According to r²SCAN, Ca2TiSnO6 (Fm-3m) (on the lattice of Pb2TiSnO6) has a mean NN distance of 2.143 angstrom and a mean bond length between the Ca site and its 12 nearest neighbours of 2.833 angstrom.
At the r²SCAN level, Hg2SnSiP4 (I-4) (on the lattice of Hg2GeSiP4) shows a mean NN distance of 2.320 angstrom and a mean bond length between the Sn site and its 4 nearest neighbours of 2.469 angstrom.
At the r²SCAN level, orthorhombic Mn3CdO4 (Pmmm) (at the lattice parameters of Mg3CdO4) shows a mean NN distance of 2.145 angstrom and a mean bond length between the Mn site and its 6 nearest neighbours of 2.165 angstrom.
According to PBEsol, rhombohedral LaFeO3 (R-3c) (collinear uudd ordering) has a mean NN distance of 2.033 angstrom.
According to r²SCAN, monoclinic YScNb3C4 (Cm) (+2.4% equibiaxial strain in (001), other strain components zero) has a mean NN distance of 2.201 angstrom, a minimum distance from Sc to its nearest neighbors of 2.280 angstrom and a longest Sc bond length in the first coordination shell of 2.483 angstrom.
According to r²SCAN, rhombohedral Hf5Si2N3 (R-3m) (at the lattice parameters of Hf5Al2N3) has a mean NN distance of 2.395 angstrom and a mean bond length between the Si site and its 12 nearest neighbours of 3.017 angstrom.
According to r²SCAN, Hf3CdC (Cmcm) (on the lattice of Hf3AlC) has a mean NN distance of 2.387 angstrom and a mean bond length between the Cd site and its 8 nearest neighbours of 2.929 angstrom.
According to HSE06, a sheet of Sn2SeTe (-1% biaxial strain in its plane) has a mean NN distance of 2.782 angstrom, a distance between the outermost atomic planes of 2.877 angstrom, a minimum distance from Te to its nearest neighbors of 2.908 angstrom and a longest Te bond length in the first coordination shell of 3.292 angstrom.